Calculated properties

Crystal	Symmetry	Case	Functional	Result
Ce2SeS	P4/mmm	-	r2SCAN+rVV10	elongation of the equilibrium shape 1.04; flatness of the equilibrium shape 1; mean surface energy of the equilibrium shape 0.78 J/m²; formation energy of a 5 nm particle -2.031 eV per atom
potassium strontium tantalum oxide (KSrTa₂O₆)	P4/mmm	(1 0 1) slab	r2SCAN+rVV10	work function 2.47 eV
Co₅Al intermetallic	P6̄2m	-	DFT (r2SCAN)	density 8.03 g/cm³; energy above competing phases 104 meV/atom; cohesive energy 4.61 eV/atom; states at Fermi level 0.53 per eV per atom
Ta5Si3N	P63/mcm	dilute Zr solute	DFT (r2SCAN)	heat of solution of Zr -1.88 eV; heat of solution of Zr at saturation 0.11 eV; change of volume by one atom of Zr 3.8 Å³